crystal & theory & net change in energy since the start [eV] \\
\hline
Si: the Si(001) surface with 1 B, 1 Ge and 1 Si added, structure f0e7f4 & PBEsol & -1.64 \\